Simulation summary

HSE03 run on Mn2Co4ZnIn (P4/mmm) (remark: doubtful: it includes the strain energy of another functional's geometry) finished: energy relative to the composition-weighted average of MnCo2Zn and MnCo2In in their Fm-3m forms = 8.954 meV per atom